DFT results

TPSS run on BaMoS4 (space group I41/a, tetragonal) finished: calculated bandgap energy = 1.2 eV
LAK run on molybdenum ditelluride (MoTe2), freestanding sheet, +4% biaxial strain in its plane finished: E_vac − E_VBM = 5.1 eV
PBE+U run on Mn3Ni2VO8 (space group C2/m, monoclinic) finished: magnetic moment = 0.0 μ_B/atom
PBEsol run on Sc3GaAlN5 (space group Cm), on the lattice of In3GaAlN5 finished: electron band mass = 0.40 mₑ